- B1 InN, +6.75% shear deformation between [110] and [001]: hybrid DFT (HSE06) theoretical band gap 0.81 eV [experiment: unstrained InN (wurtzite, P63mc): band gap = 0.7 eV (298 K, approximate)]
- 3R-NbSe2 [R3m], biaxially strained by +1% in the (0001) plane, cell otherwise fixed: rVV10 lowest optical phonon at the zone centre (negative if imaginary) 120.6 cm⁻¹
- Ba2BiI [R-3m]: evGW0@r2SCAN theoretical band gap 1.82 eV
- IrRu2Si3 [P4/mmm]: DFT (r2SCAN) (remark: without LO-TO splitting) top optical phonon 431 cm⁻¹
- Ir2O8RuV [Immm]: LDA+SOC net moment 0.05 μB per atom
- O [P4_2/mnm]: r2SCAN+D3(BJ) (remark: without LO-TO splitting) top optical phonon 1618 cm⁻¹
- AsMnSr [P4/nmm]: r2SCAN+D3(BJ) (remark: not the ground state; doubtful: it relaxed to a cell whose proportions differ from the given one's by over 8%) transverse speed of sound in a polycrystal 2.103 km/s, elastic Debye temperature 233.9 K
- BaSr3SnGe3 [Pmm2]: DFT (r2SCAN) density of states within about 0.2 eV of the Fermi level 0.300 states/eV per atom